Computed values

Task: estimate the HSE result for N on Si's site with added H near the interface of SiO2 on Si0.75Ge0.25(001) strained to Si (at a depth of 2.4 Å in the Si<sub>0.75</sub>Ge<sub>0.25</sub> from interface 1) (remark: one site in one model; one charge is only metastable; includes a wider rearrangement of the stack; this method missed its lab check).
Answer: E<sub>t</sub> − E<sub>v</sub> (+1/0), Si<sub>0.75</sub>Ge<sub>0.25</sub> -0.12 eV and E<sub>t</sub> − E<sub>v</sub> (-1/-2), Si<sub>0.75</sub>Ge<sub>0.25</sub> 1.14 eV

Task: estimate the HSE result for N on Si's site near the interface of pseudomorphic Si0.75Ge0.25 on Si(001) (at a depth of 7.9 Å in the Si<sub>0.75</sub>Ge<sub>0.25</sub> from interface 1) (remark: one site in one model; this method missed its lab check).
Answer: E<sub>t</sub> − E<sub>v</sub> (+1/0), Si<sub>0.75</sub>Ge<sub>0.25</sub> 0.16 eV and E<sub>t</sub> − E<sub>v</sub> (0/-1), Si<sub>0.75</sub>Ge<sub>0.25</sub> 0.58 eV

Task: estimate the r²SCAN result for the hydrogen interstitial (H_i) in the vicinity of the interface between HfO<sub>2</sub>/SiO<sub>2</sub> and Si<sub>0.75</sub>Ge<sub>0.25</sub>(001) coherently strained to silicon (0.6 Å into the amorphous SiO2 from interface 4, the lower (001) face of Si0.75Ge0.25 against SiO2, bonded to 2 Si at charge +1, bonded to 1 Si at charge -1) (remark: one site in one model; its depth differs with its charge; the same calculation in HSE06 missed its lab check).
Answer: E<sub>t</sub> − E<sub>v</sub> (+1/0), Si<sub>0.75</sub>Ge<sub>0.25</sub> 0.05 eV